Calculated properties

* AsLi3S3Te (R3m): MACE-MPA-0 (machine-learned potential) elastic stiffness coefficient c44 7.42 GPa, Voigt-Reuss-Hill Poisson ratio ν_VRH 0.260, longitudinal sound speed in the polycrystalline material 3.114 km s⁻¹, aggregate shear-wave velocity VS 1.774 km s⁻¹, Debye temperature from elastic wave velocities 187.9 K
* Ag6Cu (C2/m): PET-MAD-S 1.6 (machine-learned potential) min. optical phonon freq. at Γ (imag. as negative) 60.03 cm-1